Computed values

According to hybrid DFT (HSE06), Al on Sc's site in cubic Sc2O3 (Ia-3) (on the Sc site with 6 O neighbours at a mean 2.12 Å, net spin 1 μB at charge +1 and 0 μB at charge 0, in a metastable form at charge +1) (remark: the host itself traps this carrier about as well) has a charge-state transition level (+1/0) referenced to the VBM of 0.36 eV and a charge-state transition level (+1/0) under the CBM of 5.35 eV.
According to DD-RSH-CAM, Ir on Ti's site in cubic SrTiO3 (Pm-3m) (remark: spin-orbit coupling matters here, and is left out; less sure for a partly filled d or f shell) has a charge-state transition level (+2/+1) referenced to the VBM of 1.79 eV and a charge-state transition level (+2/+1) under the CBM of 2.48 eV.
At the DD-RSH-CAM level, Ru on Ti's site in rhombohedral BaTiO3 (R3m) (remark: less sure for a partly filled d or f shell) shows a charge-state transition level (+1/0) referenced to the VBM of 2.48 eV, a charge-state transition level (+1/0) under the CBM of 2.71 eV, a charge-state transition level (0/-1) referenced to the VBM of 2.92 eV, a charge-state transition level (0/-1) under the CBM of 2.27 eV, a charge-state transition level (-1/-2) referenced to the VBM of 3.36 eV and a charge-state transition level (-1/-2) under the CBM of 1.83 eV.
According to hybrid DFT (HSE06), an arsenic dopant on a silicon site next to a sulfur dopant on a carbon site in 4H-SiC (in its lowest form at each charge) (remark: the pair may not be bound; not checked against measurements) has a charge-state transition level (+2/+1) referenced to the VBM of 1.42 eV, a ∂(ε(+2/+1) − E_VBM)/∂P of 8 meV/GPa and a d[EC − ε(+2/+1)]/dP of -5 meV/GPa.
According to DD-RSH-CAM, boron at an interstitial site in Ga3AlP4 (P-43m, no. 215) (an ordered alloy) (remark: a lower state may be missing; a charge may not be stable; this method missed its lab check) has a charge-state transition level (+1/0) referenced to the VBM of 1.65 eV, a charge-state transition level (+1/0) under the CBM of 0.73 eV, a charge-state transition level (0/-1) referenced to the VBM of 1.66 eV and a charge-state transition level (0/-1) under the CBM of 0.72 eV.
According to DFT (r2SCAN), Be on Ga's site next to Ca on Ga's site in wurtzite GaN (P63mc) (net spin 1 μB at charge -1 and 0 μB at charge -2) (remark: the pair isn't bound at some charges; this method missed its lab check) has a charge-state transition level (-1/-2) referenced to the VBM of 0.95 eV and a charge-state transition level (-1/-2) under the CBM of 1.41 eV.
At the G₀W₀@r²SCAN + r²SCAN relaxation energies level, a platinum dopant on a tin site in inverse spinel Zn2SnO4 (P4122, no. 91) (remark: spin-orbit coupling matters here, and is left out; less sure for a partly filled d or f shell; the carriers may be the host's own; a charge may not be stable; the host's gap may be too narrow; not converged with the cell's size; not checked against measurements) shows a charge-state transition level (+1/0) referenced to the VBM of 0.83 eV.
At the hybrid DFT (HSE06) level, a bismuth dopant on a tungsten site in WO3 (P21/c, no. 14) (remark: spin-orbit coupling matters here, and is left out; the host's gap is unsure; not checked against measurements) shows a charge-state transition level (+3/+1) referenced to the VBM of 1.04 eV, a charge-state transition level (+3/+1) under the CBM of 2.13 eV, a charge-state transition level (+1/-1) referenced to the VBM of 1.04 eV, a charge-state transition level (+1/-1) under the CBM of 2.13 eV, a charge-state transition level (-1/-3) referenced to the VBM of 2.41 eV and a charge-state transition level (-1/-3) under the CBM of 0.75 eV.
At the r²SCAN with HSE06 band edges + a hydrogenic model with r²SCAN's band mass level, a sulfur dopant on an arsenic site in Ga7AlAs8 (F-43m, no. 216) (an ordered alloy, on the 16e site with 1 Al + 3 Ga neighbours at a mean 2.45 Å) (remark: spin-orbit coupling matters here, and is left out; this method missed its lab check) shows a charge-state transition level (+1/0) referenced to the VBM of 1.48 eV and a charge-state transition level (+1/0) under the CBM of 0.01 eV.
At the HSE06 on r²SCAN geometries level, an extra Ni atom in amorphous MgAl2O4 (mean over cells' lowest sites) (remark: not checked against measurements; a learned potential made the glass; an electronic state is unsure) shows a charge-state transition level (+1/0) referenced to the VBM of 4.23 eV and a charge-state transition level (0/-1) referenced to the VBM of 4.64 eV.
According to DD-r²SCAN, a magnesium dopant on a hafnium site in HfO2 (Pca21, no. 29) (net spin 1 μB at charge -1 and 0 μB at charge -2) (remark: one charge is never the lowest (negative U)) has a charge-state transition level (-1/-2) referenced to the VBM of 1.60 eV and a charge-state transition level (-1/-2) under the CBM of 5.28 eV.
At the DFT (r2SCAN) level, a carbon dopant on a silicon site next to a carbon dopant on a silicon site in beta-Si3N4 (P63/m, no. 176) (net spin 0 μB at charge 0 and 1 μB at charge -1, in a metastable form at charge -1) (remark: one charge is never the lowest (negative U); the pair isn't bound at some charges; this method missed its lab check) shows a charge-state transition level (0/-1) referenced to the VBM of 3.13 eV and a charge-state transition level (0/-1) under the CBM of 1.86 eV.